[HSE12s] C3 Si1 Ta3 Ti1 in Cm, neutral Ti antisite on the Ta site (site 3 of 3), 24-atom cell: density of states within about 0.4 eV of the Fermi level = 0.254 states/eV per atom
[PBEsol] Co1 Cr1 P2 in Pmc21, neutral Co vacancy, 32-atom cell: density of states within about 0.4 eV of the Fermi level = 0.672 states/eV per atom, spin polarisation near the Fermi level = -4.14 %, net spin moment of the cell = 5.435 μB, largest spin moment on one atom = 0.746 μB
[PBEsol] Hf3 Ni1 Sb2 Zr3 in P31m, neutral Zr antisite on the Hf site, 27-atom cell: density of states within about 0.4 eV of the Fermi level = 0.730 states/eV per atom
[r²SCAN] C3 Nb2 Ta3 Ti1 in P3m1: density of states within about 0.4 eV of the Fermi level = 0.456 states/eV per atom